We ran DFT (r2SCAN) on interstitial Al (Alᵢ) in zinc-blende BP [F4̄3m] (charge state +2, 1 unpaired electron) and found that its shortest Al–B distance around Al (×4) is 2.05 Å and its shortest Al–P distance around Al (×6) is 2.39 Å.